r2SCAN-D4/SMD//B3LYP-D4 with no outer waters gives the aqueous equilibrium [TeO(OH)5]⁻ + C6H6O2 ⇌ [TeO(C6H4O2)(OH)3]⁻ + 2 H2O (ligand, in any protonation state: catecholate) (remark: not checked against measurements, and ωB97M-V/SMD's mean absolute error on binding constants is 8.1 log units) a decadic logarithm of Keq at 25 °C of 5.8.

PBE0-D3(BJ)/SMD//B3LYP-D4 with no outer waters gives the aqueous-phase reaction [Hf(OH)₂(H₂O)₆]²⁺ + HF → [HfF(OH)(H₂O)₅]²⁺ + 2 H₂O (remark: not checked against measurements, and ωB97M-V/SMD's mean absolute error on binding constants is 8.1 log units) a decadic logarithm of Keq at 25 °C of 13.1.